Compound; Symmetry; System; Theory; Cleavage energy [J/m²]
TaZrHfS6; P312; isolated sheet, 1-layer slab; rVV10; 0.41